Computed values

Calculations on the carbon monovacancy (V_C) in 4H-SiC (4H, C(h) site, q = +2) with PBEsol (partly with r2SCAN force constants) + T-matrix (remark: not checked against measurements; the defect's scattering is probably a little low; a charged defect's resonance can depend on the cell's size; from a small supercell, whose images affect the defect strongly; a lower structure may have been missed; this charge state may not be the stable one) yield a f_res,min from the phonon scattering phase shifts, sharp or broad resonance of 5.4 THz. With r2SCAN + T-matrix, we obtain for a Ti-for-B substitution in zinc-blende BP (q = +1, Ti displaced from the lattice site after relaxation) (remark: not checked against measurements) a f_res,min from the phonon scattering phase shifts, sharp or broad resonance of 4.7 THz. Calculations on Sb on Si's site in diamond cubic Si (Fd-3m) (charge +1) with r2SCAN + T-matrix (remark: not checked against measurements) yield a f_res,min from the phonon scattering phase shifts, sharp or broad resonance of 2.8 THz. With HSE06 (partly with r2SCAN force constants) + T-matrix, we obtain for a Ca-for-Si substitution in zinc-blende GeSi (ordered structure, charge state -2, off-center Ca) (remark: not checked against measurements; from a small supercell, whose images affect the defect strongly; the real, disordered material conducts heat much less well) a f_res,min from the phonon scattering phase shifts, sharp or broad resonance of 1.9 THz. With HSE06 (partly with r2SCAN force constants) + T-matrix, we obtain for P on In's site in zinc-blende InAs (F-43m) (charge +2) (remark: not checked against measurements; the defect's scattering is probably a little low; a charged defect's resonance can depend on the cell's size) a f_res,min from the phonon scattering phase shifts, sharp or broad resonance of 2.6 THz. With r2SCAN + T-matrix, we obtain for interstitial Fe in β-Si3N4 (P63/m) (charge +1, 3 unpaired electrons) (remark: not checked against measurements; the defect's scattering is probably a little low; a charged defect's resonance can depend on the cell's size; leaves out scattering by the defect's spin or reorientation; this method makes the pure crystal's conductivity far too high) a f_res,min from the phonon scattering phase shifts, sharp or broad resonance of 3.8 THz. With r2SCAN + T-matrix, we obtain for a Sb-for-Al substitution in w-AlN (uncharged) (remark: not checked against measurements) a f_res,min from the phonon scattering phase shifts, sharp or broad resonance of 2.7 THz. With HSE06 (partly with r2SCAN force constants) + T-matrix, we obtain for an As-for-O substitution in sapphire (Al2O3) (net charge -1 e) (remark: not checked against measurements; the defect's scattering is probably a little low; a charged defect's resonance can depend on the cell's size) a f_res,min from the phonon scattering phase shifts, sharp or broad resonance of 3.4 THz. Calculations on a Mg-for-In substitution in ZnInGaO4 (No. 160) (ordered structure, -1 charge state) with r2SCAN + T-matrix (remark: not checked against measurements; the defect's scattering is probably a little low; a charged defect's resonance can depend on the cell's size; the real, disordered material conducts heat much less well) yield a f_res,min from the phonon scattering phase shifts, sharp or broad resonance of 4.1 THz. Calculations on a Sb-for-B substitution in cubic BAs (+1 charge state with 1 unpaired e⁻) with r2SCAN + T-matrix (remark: not checked against measurements; leaves out scattering by the defect's spin or reorientation) yield a f_res,min from the phonon scattering phase shifts, sharp or broad resonance of 1.8 THz. Calculations on a substitutional Li dopant in C (No. 227) (defect charge +1, spin moment 2 μB, off-site Li configuration) with HSE06 (partly with r2SCAN force constants) + T-matrix (remark: not checked against measurements; leaves out scattering by the defect's spin or reorientation; from a small supercell, whose images affect the defect strongly; rough, as a distortion around the defect is nearly unstable) yield a f_res,min from the phonon scattering phase shifts, sharp or broad resonance of 6.3 THz.